DFT results

Compound  System  Theory  Remark  Lower limit of log10 of the uptake rate on Ru(0001) over that on HfO2 (150 °C)  Upper limit of log10 of the uptake rate on Ru(0001) over that on HfO2 (150 °C)
bare ruthenium(0001) versus amorphous HfO₂, OH coverage 6.7 nm⁻²  initial uptake of bis(ethylcyclopentadienyl)ruthenium after the inhibitor 3-hexyne (100 Pa; a layer with a one-molecule gap in each cell wherever it stays), at 10 Pa precursor  transition-state theory on r²SCAN+rVV10 (no better than guessing on published processes)  this method missed its lab check on sticking probabilities; first steps on ideal surfaces, not a film's selectivity; one patch of a glass that a learned potential made; the limits are for a further step that takes 1 s or no time; this approach missed its lab check on selectivity; uptake on Ru(0001) is rough  -4.3  11.0